We ran transition-state theory with Eckart tunneling on r²SCAN-D4//ωB97X-D3(BJ) on the gas-phase ligand exchange SiCl4 + Si2H6 → SiHCl3 + SiH3SiH2Cl (remark: not checked against measurements) and found that its log10 k_HPL at 100 °C (k in cm³/molecule/s) is -38.0, its log10 k_HPL at 200 °C (k in cm³/molecule/s) is -32.9, its log10 k_HPL at 300 °C (k in cm³/molecule/s) is -29.6 and its log10 k_HPL at 400 °C (k in cm³/molecule/s) is -27.2.
When the gas-phase ligand exchange WH2Cp2 + Zn(C2H5)2 → WH(C2H5)Cp2 + ZnH(C2H5) is calculated with transition-state theory with Eckart tunneling on PW6B95-D3(BJ)//ωB97X-D3(BJ) (remark: not checked against measurements; part of the path wasn't followed, so the barrier may be higher), the log10 k_HPL at 100 °C (k in cm³/molecule/s) is -32.9, the log10 k_HPL at 200 °C (k in cm³/molecule/s) is -29.4, the log10 k_HPL at 300 °C (k in cm³/molecule/s) is -27.0 and the log10 k_HPL at 400 °C (k in cm³/molecule/s) is -25.4.
When the vapor-phase conversion of WCl6 and Al(CH3)3 into W(CH3)Cl5 and Al(CH3)2Cl by exchange of ligands is calculated with transition-state theory with Eckart tunneling on ωB97M-V//ωB97X-D3(BJ) (remark: not checked against measurements), the log10 k_HPL at 100 °C (k in cm³/molecule/s) is -23.9, the log10 k_HPL at 200 °C (k in cm³/molecule/s) is -22.0, the log10 k_HPL at 300 °C (k in cm³/molecule/s) is -20.7 and the log10 k_HPL at 400 °C (k in cm³/molecule/s) is -19.8.
We ran transition-state theory with Eckart tunneling on r²SCAN-D4//ωB97X-D3(BJ) on the bimolecular gas-phase abstraction step Cl + AlH(CH3)2 → AlH(CH2)(CH3) + HCl (remark: in ωB97M-V at 300 °C it's limited by collisions, so only an upper bound; overstated, as the saddle lies below the reactants; the pair may be trapped as a complex) and found that its log10 k_HPL at 100 °C (k in cm³/molecule/s) is -9.3, its log10 k_HPL at 200 °C (k in cm³/molecule/s) is -9.3, its log10 k_HPL at 300 °C (k in cm³/molecule/s) is -9.2 and its log10 k_HPL at 400 °C (k in cm³/molecule/s) is -9.2.
We ran transition-state theory with Eckart tunneling on ωB97M-V//ωB97X-D3(BJ) on the gas-phase abstraction Ni(acac)2 + Cl → Ni(CH3C(O)CHC(CH2)O)(acac) + HCl (acac: acetylacetonate) (remark: not checked against measurements; a ground state's spin is unsure) and found that its log10 k_HPL at 100 °C (k in cm³/molecule/s) is -11.2, its log10 k_HPL at 200 °C (k in cm³/molecule/s) is -11.4, its log10 k_HPL at 300 °C (k in cm³/molecule/s) is -11.5 and its log10 k_HPL at 400 °C (k in cm³/molecule/s) is -11.5.
We ran transition-state theory with Eckart tunneling on PBE0-D3(BJ)//ωB97X-D3(BJ) on the gas-phase abstraction Ir(acac)(cod) + H → Ir(CH3C(O)CHC(CH2)O)(cod) + H2 (acac: acetylacetonate, cod: 1,5-cyclooctadiene) (remark: not checked against measurements) and found that its log10 k_HPL at 100 °C (k in cm³/molecule/s) is -12.8, its log10 k_HPL at 200 °C (k in cm³/molecule/s) is -12.4, its log10 k_HPL at 300 °C (k in cm³/molecule/s) is -12.1 and its log10 k_HPL at 400 °C (k in cm³/molecule/s) is -11.8.
When the gas-phase reaction Ru(chd)(CO)2 + Si(NH2)(OSiH3)3 → RuH(NHSi(OSiH3)3)(chd)(CO)2 (second reactant: a molecular model of an amino group on oxide; surface modeled: silicon oxynitride; chd: 1,3-cyclohexadiene) is calculated with transition-state theory with Eckart tunneling on PBE0-D3(BJ)//ωB97X-D3(BJ) (remark: not checked against measurements; the pair has a much lower bound form, so the molecule may stay on the site instead), the log10 k_HPL at 100 °C (k in cm³/molecule/s) is -26.2, the log10 k_HPL at 200 °C (k in cm³/molecule/s) is -24.5, the log10 k_HPL at 300 °C (k in cm³/molecule/s) is -23.3 and the log10 k_HPL at 400 °C (k in cm³/molecule/s) is -22.4.
We ran transition-state theory with Eckart tunneling on r²SCAN-D4//ωB97X-D3(BJ) on the formation of RhH(CH3O)(acac) from Rh(acac) and CH3OH via gas-phase oxidative addition (acac: acetylacetonate) (remark: the same calculation in ωB97M-V missed its lab check on rates; a ground state's spin is unsure; needs a change of spin, so may be far slower; may be far slower at low pressure) and found that its common logarithm of the limiting high-pressure second-order rate constant in cm³/(molecule·s) at 100 °C via the singlet pathway is -9.4, its common logarithm of the limiting high-pressure second-order rate constant in cm³/(molecule·s) at 200 °C via the singlet pathway is -9.3, its common logarithm of the limiting high-pressure second-order rate constant in cm³/(molecule·s) at 300 °C via the singlet pathway is -9.6 and its common logarithm of the limiting high-pressure second-order rate constant in cm³/(molecule·s) at 400 °C via the singlet pathway is -10.1.
We ran transition-state theory with Eckart tunneling on PW6B95-D3(BJ)//ωB97X-D3(BJ) on the gas-phase abstraction Ir(MeCp)(cod) + H → Ir(cyclo[CH2CH2CHCHCH2CHCHCH])(MeCp) + H2 (cod: 1,5-cyclooctadiene) (remark: not checked against measurements) and found that its log10 k_HPL at 100 °C (k in cm³/molecule/s) is -11.5, its log10 k_HPL at 200 °C (k in cm³/molecule/s) is -11.3, its log10 k_HPL at 300 °C (k in cm³/molecule/s) is -11.1 and its log10 k_HPL at 400 °C (k in cm³/molecule/s) is -11.0.
We ran transition-state theory with Eckart tunneling on PBE0-D3(BJ)//ωB97X-D3(BJ) on the gas-phase oxidative addition Pt(acac)2 + Si2H6 → Pt(SiH3)2(acac)2 (acac: acetylacetonate) (remark: the same calculation in ωB97M-V missed its lab check on rates; may be far slower at low pressure) and found that its log10 k_HPL at 100 °C (k in cm³/molecule/s) is -28.6, its log10 k_HPL at 200 °C (k in cm³/molecule/s) is -25.6, its log10 k_HPL at 300 °C (k in cm³/molecule/s) is -23.5 and its log10 k_HPL at 400 °C (k in cm³/molecule/s) is -22.1.
When the gas-phase reaction HfCpCl3 + cyclo[NHSiH2NHSiH2] → Hf(NHSiH2NHSiH2Cl)CpCl2 (second reactant: a molecular model of a silazane ring of two Si; surface modeled: silicon nitride) is calculated with transition-state theory with Eckart tunneling on ωB97M-V//ωB97X-D3(BJ) (remark: not checked against measurements; a structure keeps a stray imaginary mode; overstated, as the saddle lies below the reactants), the log10 k_HPL at 100 °C (k in cm³/molecule/s) is -15.4, the log10 k_HPL at 200 °C (k in cm³/molecule/s) is -15.7, the log10 k_HPL at 300 °C (k in cm³/molecule/s) is -15.8 and the log10 k_HPL at 400 °C (k in cm³/molecule/s) is -15.9.
We ran transition-state theory with Eckart tunneling on PBE0-D3(BJ)//ωB97X-D3(BJ) on the gas-phase protolysis NiCp2 + N2H4 → Ni(NH2NH)Cp + CpH (remark: the same calculation in ωB97M-V missed its lab check on rates; needs a change of spin, so may be far slower) and found that its log10(k_∞/cm³ molecule⁻¹ s⁻¹) at 100 °C on the triplet surface is -30.7, its log10(k_∞/cm³ molecule⁻¹ s⁻¹) at 200 °C on the triplet surface is -27.1, its log10(k_∞/cm³ molecule⁻¹ s⁻¹) at 300 °C on the triplet surface is -24.6 and its log10(k_∞/cm³ molecule⁻¹ s⁻¹) at 400 °C on the triplet surface is -22.9.
When the gas-phase protolysis RuOF4 + HCl → RuOClF3 + HF is calculated with transition-state theory with Eckart tunneling on r²SCAN-D4//ωB97X-D3(BJ) (remark: the same calculation in ωB97M-V missed its lab check on rates; part of the path wasn't followed, so the barrier may be higher), the log10 k_HPL at 100 °C (k in cm³/molecule/s) is -16.5, the log10 k_HPL at 200 °C (k in cm³/molecule/s) is -15.8, the log10 k_HPL at 300 °C (k in cm³/molecule/s) is -15.2 and the log10 k_HPL at 400 °C (k in cm³/molecule/s) is -14.8.
We ran transition-state theory with Eckart tunneling on PBE0-D3(BJ)//ωB97X-D3(BJ) on the gas-phase addition MoOF4 + BCl3 → Mo(BCl2O)ClF4 (remark: not checked against measurements; may be far slower at low pressure) and found that its log10 k_HPL at 100 °C (k in cm³/molecule/s) is -23.7, its log10 k_HPL at 200 °C (k in cm³/molecule/s) is -21.8, its log10 k_HPL at 300 °C (k in cm³/molecule/s) is -20.5 and its log10 k_HPL at 400 °C (k in cm³/molecule/s) is -19.5.
We ran transition-state theory with Eckart tunneling on PBE0-D3(BJ)//ωB97X-D3(BJ) on the vapor-phase conversion of MoCl4 and Si2H6 into MoHCl3 and SiH3SiH2Cl by exchange of ligands (remark: not checked against measurements) and found that its log10 k_HPL at 100 °C (k in cm³/molecule/s) is -25.8, its log10 k_HPL at 200 °C (k in cm³/molecule/s) is -23.2, its log10 k_HPL at 300 °C (k in cm³/molecule/s) is -21.6 and its log10 k_HPL at 400 °C (k in cm³/molecule/s) is -20.4.
We ran transition-state theory with Eckart tunneling on PBE0-D3(BJ)//ωB97X-D3(BJ) on Ti(CH3)Cl3 + Si2H6 → Ti(SiH3)Cl3 + SiH3CH3 (silylation, gas phase) (remark: not checked against measurements; a lower saddle may exist) and found that its log10 k_HPL at 100 °C (k in cm³/molecule/s) is -33.9, its log10 k_HPL at 200 °C (k in cm³/molecule/s) is -30.0, its log10 k_HPL at 300 °C (k in cm³/molecule/s) is -27.4 and its log10 k_HPL at 400 °C (k in cm³/molecule/s) is -25.6.
When the gas-phase reaction HfCl4 + Si(OH)(CH3)(OSiH3)2 → Hf(OSi(CH3)(OSiH3)2)Cl3 + HCl (second reactant: a molecular model of a silanol beside a methyl; surface modeled: a low-k organosilicate) is calculated with transition-state theory with Eckart tunneling on PBE0-D3(BJ)//ωB97X-D3(BJ) (remark: not checked against measurements; another of the model's groups binds in the highest saddle, which may lie too low; overstated, as the saddle lies below the reactants), the log10 k_HPL at 100 °C (k in cm³/molecule/s) is -13.2, the log10 k_HPL at 200 °C (k in cm³/molecule/s) is -13.9, the log10 k_HPL at 300 °C (k in cm³/molecule/s) is -14.3 and the log10 k_HPL at 400 °C (k in cm³/molecule/s) is -14.6.
When the gas-phase ligand exchange Ru(C2H5)Cp(CO)2 + AlH3 → RuH(C2H5)(CO)2 + AlH2Cp is calculated with transition-state theory with Eckart tunneling on r²SCAN-D4//ωB97X-D3(BJ) (remark: not checked against measurements), the log10 k_HPL at 100 °C (k in cm³/molecule/s) is -19.9, the log10 k_HPL at 200 °C (k in cm³/molecule/s) is -18.5, the log10 k_HPL at 300 °C (k in cm³/molecule/s) is -17.6 and the log10 k_HPL at 400 °C (k in cm³/molecule/s) is -17.0.
We ran transition-state theory with Eckart tunneling on r²SCAN-D4//ωB97X-D3(BJ) on the gas-phase conversion of SnCl4 to Sn(NH2NH)Cl3 via protonolysis by N2H4 with release of HCl (remark: the same calculation in ωB97M-V missed its lab check on rates) and found that its log10 k_HPL at 100 °C (k in cm³/molecule/s) is -18.9, its log10 k_HPL at 200 °C (k in cm³/molecule/s) is -17.8, its log10 k_HPL at 300 °C (k in cm³/molecule/s) is -17.0 and its log10 k_HPL at 400 °C (k in cm³/molecule/s) is -16.5.
We ran transition-state theory with Eckart tunneling on ωB97M-V//ωB97X-D3(BJ) on the gas-phase silylation Mo((CH3)3CN)2(N(CH3)2)2 + SiH4 → Mo((CH3)3CN)2(N(CH3)2)(SiH3) + HN(CH3)2 (remark: not checked against measurements) and found that its log10 k_HPL at 100 °C (k in cm³/molecule/s) is -32.3, its log10 k_HPL at 200 °C (k in cm³/molecule/s) is -28.4, its log10 k_HPL at 300 °C (k in cm³/molecule/s) is -25.8 and its log10 k_HPL at 400 °C (k in cm³/molecule/s) is -23.9.
When the gas-phase reaction MoOCl4 + Si(CH3)(OSiH3)3 → MoO(CH3)Cl3 + SiCl(OSiH3)3 (second reactant: a molecular model of a methyl; surface modeled: a low-k organosilicate) is calculated with transition-state theory with Eckart tunneling on PW6B95-D3(BJ)//ωB97X-D3(BJ) (remark: not checked against measurements), the log10 k_HPL at 100 °C (k in cm³/molecule/s) is -39.1, the log10 k_HPL at 200 °C (k in cm³/molecule/s) is -34.3, the log10 k_HPL at 300 °C (k in cm³/molecule/s) is -31.2 and the log10 k_HPL at 400 °C (k in cm³/molecule/s) is -28.9.
We ran transition-state theory with Eckart tunneling on ωB97M-V//ωB97X-D3(BJ) on the gas-phase ligand exchange BBr3 + Al(CH3)3 → BBr2CH3 + Al(CH3)2Br (remark: not checked against measurements; overstated, as the saddle lies below the reactants) and found that its log10 k_HPL at 100 °C (k in cm³/molecule/s) is -15.7, its log10 k_HPL at 200 °C (k in cm³/molecule/s) is -15.5, its log10 k_HPL at 300 °C (k in cm³/molecule/s) is -15.3 and its log10 k_HPL at 400 °C (k in cm³/molecule/s) is -15.1.
When the gas-phase abstraction HfF4 + H → HfF3 + HF is calculated with transition-state theory with Eckart tunneling on PBE0-D3(BJ)//ωB97X-D3(BJ) (remark: not checked against measurements; strong spin-orbit coupling is left out), the log10 k_HPL at 100 °C (k in cm³/molecule/s) is -22.5, the log10 k_HPL at 200 °C (k in cm³/molecule/s) is -19.9, the log10 k_HPL at 300 °C (k in cm³/molecule/s) is -18.1 and the log10 k_HPL at 400 °C (k in cm³/molecule/s) is -16.9.
When the gas-phase ligand exchange MoOF4 + SiH2Cl2 → MoOClF3 + SiH2ClF is calculated with transition-state theory with Eckart tunneling on CCSD(T)//ωB97X-D3(BJ) (remark: not checked against measurements; its basis overbinds saddles with such heavy atoms, so the barrier is probably too low), the log10 k_HPL at 100 °C (k in cm³/molecule/s) is -21.4, the log10 k_HPL at 200 °C (k in cm³/molecule/s) is -19.9, the log10 k_HPL at 300 °C (k in cm³/molecule/s) is -18.9 and the log10 k_HPL at 400 °C (k in cm³/molecule/s) is -18.2.
We ran transition-state theory with Eckart tunneling on r²SCAN-D4//ωB97X-D3(BJ) on the vapor-phase conversion of Al(CH3)2Cl and Si2H6 into AlH(CH3)Cl and CH3SiH2SiH3 by exchange of ligands (remark: not checked against measurements) and found that its log10 k_HPL at 100 °C (k in cm³/molecule/s) is -27.5, its log10 k_HPL at 200 °C (k in cm³/molecule/s) is -24.9, its log10 k_HPL at 300 °C (k in cm³/molecule/s) is -23.2 and its log10 k_HPL at 400 °C (k in cm³/molecule/s) is -21.9.
We ran transition-state theory with Eckart tunneling on r²SCAN-D4//ωB97X-D3(BJ) on the gas-phase reaction Ru(dmbd)(CO)2 + C6H5OH → RuH(OC6H5)(dmbd)(CO)2 (second reactant: a molecular model of a phenolic hydroxyl; surface modeled: an oxidised carbon mask, or a resist; dmbd: 2,3-dimethylbutadiene) (remark: not checked against measurements; part of the path wasn't followed, so the barrier may be higher) and found that its log10 k_HPL at 100 °C (k in cm³/molecule/s) is -24.6, its log10 k_HPL at 200 °C (k in cm³/molecule/s) is -22.9, its log10 k_HPL at 300 °C (k in cm³/molecule/s) is -21.7 and its log10 k_HPL at 400 °C (k in cm³/molecule/s) is -20.9.
When the vapor-phase conversion of CrO2Cl2 and Si2H6 into CrH(O)2Cl and SiH3SiH2Cl by exchange of ligands is calculated with transition-state theory with Eckart tunneling on r²SCAN-D4//ωB97X-D3(BJ) (remark: not checked against measurements), the log10 k_HPL at 100 °C (k in cm³/molecule/s) is -28.4, the log10 k_HPL at 200 °C (k in cm³/molecule/s) is -25.4, the log10 k_HPL at 300 °C (k in cm³/molecule/s) is -23.4 and the log10 k_HPL at 400 °C (k in cm³/molecule/s) is -22.0.
When the insertion channel of the gas-phase GeH2 + GeH4 reaction leading to GeH3GeH3 is calculated with transition-state theory with Eckart tunneling on CCSD(T)//ωB97X-D3(BJ) (remark: the same calculation in ωB97M-V missed its lab check on rates; part of the path wasn't followed, so the barrier may be higher; overstated, as the saddle lies below the reactants; may be far slower at low pressure; its basis overbinds saddles with such heavy atoms, so the barrier is probably too low), the log10 k_HPL at 100 °C (k in cm³/molecule/s) is -9.9, the log10 k_HPL at 200 °C (k in cm³/molecule/s) is -10.4, the log10 k_HPL at 300 °C (k in cm³/molecule/s) is -10.7 and the log10 k_HPL at 400 °C (k in cm³/molecule/s) is -10.9.
When the gas-phase oxidative addition Rh(acac)(cod) + HI → RhH(acac)(cod)I (acac: acetylacetonate, cod: 1,5-cyclooctadiene) is calculated with transition-state theory with Eckart tunneling on r²SCAN-D4//ωB97X-D3(BJ) (remark: the same calculation in ωB97M-V missed its lab check on rates; may be far slower at low pressure), the log10 k_HPL at 100 °C (k in cm³/molecule/s) is -12.6, the log10 k_HPL at 200 °C (k in cm³/molecule/s) is -13.0, the log10 k_HPL at 300 °C (k in cm³/molecule/s) is -13.2 and the log10 k_HPL at 400 °C (k in cm³/molecule/s) is -13.3.
When the gas-phase silylation Al(C2H5)3 + SiH4 → Al(C2H5)2(SiH3) + C2H6 is calculated with transition-state theory with Eckart tunneling on CCSD(T)//ωB97X-D3(BJ) (remark: not checked against measurements), the log10 k_HPL at 100 °C (k in cm³/molecule/s) is -30.1, the log10 k_HPL at 200 °C (k in cm³/molecule/s) is -26.5, the log10 k_HPL at 300 °C (k in cm³/molecule/s) is -24.1 and the log10 k_HPL at 400 °C (k in cm³/molecule/s) is -22.4.
When the gas-phase reaction Ru(C2H5)Cp(CO) + Si(OH)(OSiH3)3 → RuH(OSi(OSiH3)3)(C2H5)Cp(CO) (second reactant: a molecular model of a lone silanol; surface modeled: silica) is calculated with transition-state theory with Eckart tunneling on PBE0-D3(BJ)//ωB97X-D3(BJ) (remark: not checked against measurements), the log10 k_HPL at 100 °C (k in cm³/molecule/s) is -26.2, the log10 k_HPL at 200 °C (k in cm³/molecule/s) is -24.4, the log10 k_HPL at 300 °C (k in cm³/molecule/s) is -23.2 and the log10 k_HPL at 400 °C (k in cm³/molecule/s) is -22.3.
When the gas-phase reaction HfCpCl3 + cyclo[OSiH2OSiH2OSiH2OSiH2] → Hf(OSiH2OSiH2OSiH2OSiH2Cl)CpCl2 (second reactant: a molecular model of a siloxane ring of four Si; surface modeled: silica) is calculated with transition-state theory with Eckart tunneling on r²SCAN-D4//ωB97X-D3(BJ) (remark: not checked against measurements; part of the path wasn't followed, so the barrier may be higher), the log10 k_HPL at 100 °C (k in cm³/molecule/s) is -26.8, the log10 k_HPL at 200 °C (k in cm³/molecule/s) is -24.8, the log10 k_HPL at 300 °C (k in cm³/molecule/s) is -23.4 and the log10 k_HPL at 400 °C (k in cm³/molecule/s) is -22.4.